Calculated properties

Within r2SCAN meta-GGA, Sn at the Σ7 (321)[-111] symmetric tilt grain boundary in fcc Rh (substituting for Rh 1.9 Å from the boundary plane, one solute atom per 0.81 nm²) (remark: this method missed its lab check) is found to have an E_seg relative to a substitutional site in bulk Rh (negative if bound) of -0.24 eV.